Q: What does DFT (LDA) give for a 5-layer stack of WSe2 in AbA CaC AbA BaB AcA stacking (sites lettered from the bottom, anions in capitals) (remark: not checked against measurements)?
A: The VBM relative to the vacuum level above is -5.140 eV and the conduction-band minimum (CBM) measured from the upper-surface vacuum level is -4.180 eV.

Q: What does DFT (LDA) give for a stack of α-In2Se3-type In2S3 (fourfold side up), α-In2Se3-type In2S3 (fourfold side down) and α-In2Se3-type In2S3 (fourfold side down) (bottom to top) in AcBbA BcCaB CaAbC stacking (stacking written from the bottom layer up, anion sites capitalized) (remark: not checked against measurements; rough, as the gap is nearly or fully closed)?
A: The VBM relative to the vacuum level above is -7.171 eV and the conduction-band minimum (CBM) measured from the upper-surface vacuum level is -7.211 eV.

Task: estimate the DFT (LDA) result for a 3-layer stack of InSe in AbbA BccB AbbA stacking (stacking written from the bottom layer up, anion sites capitalized) (remark: not checked against measurements).
Answer: VBM relative to the vacuum level above -5.619 eV and conduction-band minimum (CBM) measured from the upper-surface vacuum level -4.819 eV

Q: What does rev-vdW-DF2 with spin-orbit coupling give for a 4-layer stack of WS2 in AbA BcB AbA BcB stacking (sites lettered from the bottom, anions in capitals) (remark: not checked against measurements)?
A: The Γ-point valence band edge referenced to the upper vacuum level is -5.402 eV, the layer-resolved VBM weight (layer 1, numbered bottom to top) is 11 %, the layer-resolved VBM weight (layer 2, numbered bottom to top) is 43 %, the layer-resolved VBM weight (layer 3, numbered bottom to top) is 36 %, the layer-resolved VBM weight (layer 4, numbered bottom to top) is 10 % and the CBM energy at 0.53 of the distance from Γ to K, referenced to the top-surface vacuum level is -4.404 eV.

Task: estimate the optB86b-vdW result for a 5-layer stack of MoS2 in AbA BcB CaC AcA BaB stacking (stacking written from the bottom layer up, anion sites capitalized) (remark: not checked against measurements).
Answer: VBM relative to the vacuum level above -5.469 eV and conduction-band minimum (CBM) measured from the upper-surface vacuum level -4.497 eV

Q: What does HSE06 on r²SCAN+rVV10 geometries give for a bilayer of GaSe-type Ga2SSe (Se-Ga-Ga-S from the bottom) on H-MoTe2 in AbA CaaC stacking (sites lettered from the bottom, anions in capitals, strained to a common lattice) (remark: not checked against measurements)?
A: The K-point valence band edge referenced to the upper vacuum level is -5.424 eV, the layer-resolved VBM weight (layer 1, numbered bottom to top) is 100 %, the layer-resolved VBM weight (layer 2, numbered bottom to top) is 0.00 %, the CB edge position (K point) vs. top vacuum level is -4.091 eV, the projected weight of the lowest-energy conduction band state on layer 1 from the bottom is 100 % and the projected weight of the lowest-energy conduction band state on layer 2 from the bottom is 0.00 %.

Q: What does DFT (LDA) give for an antiparallel bilayer of HfSe2 on ZrSe2 in AbC BaC stacking (sites lettered from the bottom, anions in capitals, strained to a common lattice) (remark: not checked against measurements; rough, as the gap is nearly or fully closed)?
A: The VBM relative to the vacuum level above is -5.602 eV and the conduction-band minimum (CBM) measured from the upper-surface vacuum level is -5.517 eV.

Q: What does HSE06 on r²SCAN+rVV10 geometries give for an antiparallel bilayer of CdI2-type CaCl2 on InSe in AbbA BaC stacking (stacking order: bottom → top, anions: uppercase, in-plane lattices: strained to match) (remark: not checked against measurements)?
A: The E_VBM relative to the top-surface vacuum level, at k = Γ + 0.22(K − Γ) is -6.413 eV, the layer-resolved VBM weight (layer 1, numbered bottom to top) is 98 %, the layer-resolved VBM weight (layer 2, numbered bottom to top) is 2 %, the energy of the conduction band bottom at the zone centre with the top-side vacuum level set to zero is -4.072 eV, the projected weight of the lowest-energy conduction band state on layer 1 from the bottom is 98 % and the projected weight of the lowest-energy conduction band state on layer 2 from the bottom is 2 %.